First-principles data

Formula & Symmetry & Case & Method & Result & observed \\
\hline
Lu$_{2}$Hf$_{2}$ZrC$_{2}$N$_{3}$ & I4/mmm & - & DFT (r2SCAN) & ρ 11.32 g/cm3; energy relative to the most stable decomposition products 35 meV/atom; cohesive energy E$_{c}$ 7.31 eV atom⁻¹; Fermi-level density of states 0.14 per eV per atom & - \\
mercury aluminum bromide (Hg$_{2}$AlBr$_{5}$) & P2$_{1}$ & - & r²SCAN+rVV10 & ρ 5.40 g/cm3; energy relative to the most stable decomposition products 25 meV/atom; cohesive energy E$_{c}$ 2.44 eV atom⁻¹ & - \\
NaNd12Te14 & Pmma & no spin & r²SCAN+rVV10 & ρ 6.58 g/cm3; Fermi-level density of states 0.466 per eV per atom & - \\
CsLi$_{2}$Bi intermetallic & P-3m1 & - & r²SCAN+rVV10 & ρ 4.63 g/cm3; energy relative to the most stable decomposition products 71 meV/atom; cohesive energy E$_{c}$ 2.19 eV atom⁻¹ & - \\
magnesium titanium oxide (Mg$_{6}$TiO$_{8}$) & Fm-3m & - & DFT (r2SCAN) & ρ 3.57 g/cm3; energy relative to the most stable decomposition products 32 meV/atom; cohesive energy E$_{c}$ 5.54 eV atom⁻¹ & - \\
iron germanide (FeGe$_{3}$) & P-1 & - & DFT (r2SCAN) & ρ 7.17 g/cm3; energy relative to the most stable decomposition products 277 meV/atom; cohesive energy E$_{c}$ 3.82 eV atom⁻¹; Fermi-level density of states 0.24 per eV per atom & - \\
Cu$_{3}$WAsSe$_{3}$ & R3m & - & DFT (r2SCAN) & ρ 6.49 g/cm3; energy relative to the most stable decomposition products 2 meV/atom; cohesive energy E$_{c}$ 4.06 eV atom⁻¹ & - \\
PtInSn intermetallic & P4/nmm & - & DFT (r2SCAN) & ρ 10.69 g/cm3; energy relative to the most stable decomposition products 14 meV/atom; cohesive energy E$_{c}$ 4.32 eV atom⁻¹; Fermi-level density of states 0.31 per eV per atom & - \\
aluminum zirconium nitride (AlZr$_{3}$N$_{2}$) & P6$_{3}$/mmc & - & DFT (r2SCAN) & ρ 6.11 g/cm3; energy relative to the most stable decomposition products 46 meV/atom; cohesive energy E$_{c}$ 6.48 eV atom⁻¹; Fermi-level density of states 0.39 per eV per atom & - \\
Hf$_{2}$In intermetallic & P6$_{3}$/mmc & - & DFT (r2SCAN) & ρ 11.45 g/cm3; cohesive energy E$_{c}$ 5.22 eV atom⁻¹; Fermi-level density of states 0.554 per eV per atom & - \\
Cs$_{3}$VO$_{4}$ (cesium orthovanadate) & Pnma & - & DFT (r2SCAN) & ρ 4.53 g/cm3; energy relative to the most stable decomposition products -141 meV/atom; cohesive energy E$_{c}$ 4.62 eV atom⁻¹ & - \\
magnesium gallium selenide (Mg$_{3}$Ga$_{2}$Se$_{6}$) & C2 & - & DFT (r2SCAN) & ρ 3.98 g/cm3; energy relative to the most stable decomposition products 29 meV/atom; cohesive energy E$_{c}$ 3.47 eV atom⁻¹ & - \\
BaSe2 & I4/mcm & - & r²SCAN+rVV10 & ρ 5.25 g/cm3; energy relative to the most stable decomposition products 12 meV/atom; cohesive energy E$_{c}$ 4.17 eV atom⁻¹ & BaSe2 (ThC2 type, C2/c): density 4.94 g/cm³ (X-ray diffraction) \\
Be$_{2}$SnGe$_{2}$As$_{2}$Te & P-4m2 & - & DFT (r2SCAN) & ρ 5.12 g/cm3; energy relative to the most stable decomposition products 77 meV/atom; cohesive energy E$_{c}$ 3.49 eV atom⁻¹ & - \\
CsKAl6O4N4 & P-421m & - & r²SCAN+rVV10 & ρ 3.57 g/cm3; energy relative to the most stable decomposition products 134 meV/atom; cohesive energy E$_{c}$ 5.55 eV atom⁻¹ & - \\
TaPtAl intermetallic & F-43m & - & DFT (r2SCAN) & ρ 12.21 g/cm3; energy relative to the most stable decomposition products 27 meV/atom; cohesive energy E$_{c}$ 6.50 eV atom⁻¹ & - \\